[HSE06 on r²SCAN geometries] low-density a-InGaZnO4 model with ρ = 4.75 g·cm⁻³, Ga atom (bonded to 4 O; 3.48 Å from the defect) at an O vacancy holding one H (charge -1; as H on metal; the missing O was bonded to 1 In, 1 Ga and 2 Zn; nearest metals Zn at 1.7 Å, Ga at 2.0 Å, Zn at 2.3 Å, In at 2.5 Å and Zn at 3.2 Å) (remark: such values missed their lab check; a learned potential made the glass; it may ionize in a larger cell; metals trap two of the electrons, and in HSE06 such forms are almost never as stable as charge +1): ⁷¹Ga QCC (C_Q) = 26.8 MHz